Computed values

Q: What does HSE06 on r2SCAN geometries give for the recoil ejection of HfCl from the surface of surface of amorphous HfO₂, initially bare, where 0.8 O per nm² are each replaced by 2 Cl (outward kick normal to the surface on all of HfCl including shared ligands, 5 Hf-O and 1 Cl-Hf bonds to the surface, Hf 1.50 Å below the highest atom, A = 1.19 nm², T = 0 K) (remark: not checked against measurements; a learned potential made the glass)?
A: The neutral HfCl removal energy at frozen geometry is 20.31 eV.

Task: estimate the DFT-r2SCAN result for the recoil ejection of F from the surface of TiN(111), with a full layer of F in the places of the next N (F atom 0.02 Å below the topmost atom, with 3 F-Ti bonds to the surface, recoil along the outward surface normal, 0.93 nm² cell, 0 K) (remark: not checked against measurements).
Answer: energy to remove a neutral F atom to infinity without relaxation 6.42 eV

Task: estimate the PBEsol on r2SCAN geometries result for the recoil ejection of H from the surface of dimerized Si(100) (2×1) precovered with one H per dimer atom and loaded with an additional 0.8 HF per nm² (H bonded to 1 surface Si atom and 0.01 Å lower than the highest atom, initial velocity along the outward normal, 1.18 nm² supercell, T = 0 K) (remark: the same calculation in r2SCAN missed its lab check on differences between elements' cohesive energies).
Answer: energy to remove a neutral H atom to infinity without relaxation 3.51 eV

Q: What does DFT-r2SCAN give for the recoil ejection of AlF from the surface of surface obtained by adding 4.8 F atoms per nm² to bare Al(111) (0.83 nm² cell, 0 K, initial velocity along the outward normal given to the whole AlF unit, which is anchored by 3 Al-F bonds and whose Al sits 1.63 Å below the top atom) (remark: this method missed its lab check on differences between elements' cohesive energies)?
A: The neutral AlF removal energy at frozen geometry is 6.84 eV.